Calculated properties

We ran r²SCAN+SOC on Zr6CBi (R-3) (on the lattice of Zr6CSb) and found that its average DOS within approximately ±0.2 eV of the Fermi level is 0.512 states/eV per atom. When AgBiNa$_{2}$S$_{4}$ (P4/n) (ordering with P-4 symmetry, 33% of pairs unlike) is calculated with DFT (PBEsol), the calculated VBM–CBM gap is 0.00 eV.